First-principles data

Within HSE06, a Hf_La center (next to 4 Ag, 6 La and 4 Mg) in Mg2La3Ag [C2/m] (1 in 12) is found to have a density of states within about 0.4 eV of the Fermi energy of 0.840 states/eV per atom.
Within r2SCAN, a V_C× center (site 4 of 6) in Al4HfZr2C6 [R3m] (52-atom cell) is found to have a density of states within about 0.4 eV of the Fermi energy of 0.166 states/eV per atom.
Within r2SCAN, Ag3Cl5 [C2/m] is found to have a density of states within about 0.4 eV of the Fermi energy of 0.380 states/eV per atom.
Within BEEF-vdW, Hf2GaC [Cmcm] is found to have a density of states within about 0.4 eV of the Fermi energy of 0.320 states/eV per atom.
A V_Ca× center in CaAu7 [Fm-3m] (32-atom cell) was studied in PBEsol+SOC, where its density of states within about 0.4 eV of the Fermi energy equals 0.367 states/eV per atom.
An O_i× center in Zr4RhGa [I422] (24-atom cell) was studied in PBEsol, where its density of states within about 0.4 eV of the Fermi energy equals 1.012 states/eV per atom.
TaRu3 [R-3m] was studied in OFR2, where its density of states within about 0.4 eV of the Fermi energy equals 1.096 states/eV per atom.
Mo substituting for W in VWCr2 [P4/mmm] (1 in 8) was studied in r2SCAN, where its density of states within about 0.4 eV of the Fermi energy equals 0.597 states/eV per atom.
A Sn_Pt center in α-diplatinum silicide (1 in 16) was studied in HISS, where its density of states within about 0.4 eV of the Fermi energy equals 0.247 states/eV per atom.
A neutral Zn-on-Ag antisite in Ag3Zn3In [P63/m] (28-atom cell) was studied in r2SCAN (remark: doubtful), where its density of states within about 0.4 eV of the Fermi energy equals 0.225 states/eV per atom.
Within r2SCAN, a Ca_Y center in AlB2-type yttrium disilicide (1 in 8) is found to have a density of states within about 0.4 eV of the Fermi energy of 0.505 states/eV per atom.
Within r2SCAN, a Hf_Nb center (6-fold site) in Nb3Si2 [P4/mbm] (1 in 18) is found to have a density of states within about 0.4 eV of the Fermi energy of 0.524 states/eV per atom.
An In_Ge center in Ta2V2GeSi [P4mm] (1 in 4) was studied in HSE06, where its density of states within about 0.4 eV of the Fermi energy equals 0.360 states/eV per atom.
A neutral Ga-on-Si antisite (3-fold site) in Y3GaSi3 [Imm2] (35-atom cell) was studied in r2SCAN, where its density of states within about 0.4 eV of the Fermi energy equals 0.430 states/eV per atom.
Pd9AgBi2 [P4/mmm] was studied in PBEsol, where its density of states within about 0.4 eV of the Fermi energy equals 0.648 states/eV per atom.
A Sb_Mo center in MoVSe2Te2 [P3m1] (1 in 4) was studied in PBEsol, where its density of states within about 0.4 eV of the Fermi energy equals 0.544 states/eV per atom, its electron spin polarization in an energy window around EF equals -10.52 %, its total spin moment per cell equals 3.657 μB and its maximum atom-resolved spin moment equals 1.182 μB.